First-principles data

GGA-PBEsol gives AgMn2NiSb2 (space group R3m, No. 160) a formation enthalpy of 0.08 eV/atom.